First-principles data

gaseous Nb(NtBu)H⁻, anion of: (tert-butylimido)hydridoniobium
functional: ωB97M-V//ωB97X-D3(BJ)
remark: a ground state's spin is unsure
spin degeneracy of the electronic ground state: 4